Calculated properties

With DFT-HSE06, we obtain for tetragonal NaCuHgSnSe4 (I-4) ((110)-plane biaxial strain: -1.2%) a calculated energy band gap of 0.98 eV. Calculations on hexagonal TaCu (P-6m2) with HSE12s+SOC (remark: without LO-TO splitting) yield a highest optical phonon frequency at Γ of 202 1/cm. Calculations on RuNiGaSi (Pmmm) (on the lattice of RuNiGaAl) with r²SCAN+rVV10 yield a DOS within ~0.2 eV of E_F of 0.593 states/eV per atom, an avg. Fermi velocity v_F of 3.724 10⁵ m/s and a largest local magnetic moment (spin contribution) of 0.000 μB. Calculations on Co2FeAl (Fm-3m) (-3.6% uniaxial strain along [001]) with DFT-r2SCAN yield a volume per atom of 11.2 Å^3/atom. Calculations on tetragonal Al5P2AsSb2 (I-4m2) with DFT-PBEsol (remark: doubtful) yield a hole effective mass m_h* harmonically averaged over directions of 0.265 m_0. Calculations on monoclinic Cs3NaAuI2Cl (Pm) with AK13 (remark: doubtful) yield a hole effective mass m_h* harmonically averaged over directions of 5.827 m_0. With MS1, we obtain for cubic BaSrOsH6 (F-43m) a hole effective mass m_h* harmonically averaged over directions of 3.952 m_0. With DFT-PBEsol, we obtain for trigonal Ga2AlPAs2 (P3m1) (remark: doubtful) an ε_s of 13.7. Calculations on tetragonal RbCs2NbO4 (I-42m) with DD-r²SCANH yield a calculated E_g (direct) of 6.687 eV. Calculations on tetragonal YPt2Zn (P4/mmm) with DFT-PBEsol yield a bulk resistivity at room temperature of 20.9 μΩ·cm. With DFT-r2SCAN, we obtain for tetragonal CoPt4 (I4/m) a magnetization M of 0.73 μB per atom. Calculations on tetragonal InNiSn (P4_2/mmc) with PET-OMat-S (machine-learned potential) yield a volume per atom of 20.5 Å^3/atom.